DFT results

| Formula | Symmetry | Functional | Remark | Result |
|---|---|---|---|---|
| sodium indium oxide (Na5InO4) | Pmmn, no. 59 | r2SCAN | - | net magnetic moment 0.00 μB/atom |
| lanthanum nickel oxide (LaNiO2) | P4/mmm, no. 123 | r2SCAN | - | volume 13.1 Å³/atom |
| KPS2 | C2/c, no. 15 | HSE06+D3 | - | net magnetic moment 0.00 μB/atom |
| Li2AlSi | F-43m | r2SCAN | - | net magnetic moment 0.00 μB/atom |
| Sb2TeSe2 | R3m, no. 160 | r²SCAN with independent particles and optB86b-vdW's gap, where absorption reaches 1 per μm | - | photon energy at which absorption reaches 1 per μm 0.36 eV |
| molybdenum cobalt boride (Mo2CoB2) | Immm, no. 71 | r2SCAN | - | volume 10.1 Å³/atom |
| Pt2Te3 | P-3m1 | rev-vdW-DF2 | - | net magnetic moment 0.00 μB/atom |
| HoTl2In5 | P4/mmm | r2SCAN | 4f levels left out | computed band gap 0.00 eV |
| tin tantalum selenide (SnTaSe2) | P-6m2, no. 187 | PBE | - | volume 24.1 Å³/atom |
| 2H-NbLiSe2 | - | r2SCAN | - | formation energy -1.21 eV/atom |
| Ba-In-Sn compound BaInSn | P3m1, no. 156 | r2SCAN | - | net magnetic moment 0.00 μB/atom |
| tin fluoride (SnF2) | P4/nmm, no. 129 | an independent-particle absorption spectrum (r²SCAN, shifted to HSE06's gap) | - | birefringence at 589 nm 0.099; refractive index at 589 nm 1.81; computed height of the onset of absorption above the band gap 0.85 eV |
| sodium actinium sulfide (NaAcS2) | R-3m, no. 166 | HSE06 | - | computed least direct gap 4.04 eV; density 4.76 g/cm³; energy above competing phases 7 meV/atom |
| Th2SiN2 | I4/mmm | r2SCAN | - | volume 21.1 Å³/atom |
| NaGeAsS | P3m1, no. 156 | r2SCAN | - | bulk modulus 32 GPa |
| Rb2Pd(CN)4 | P-1 | HSE06 | - | net magnetic moment 0.00 μB/atom |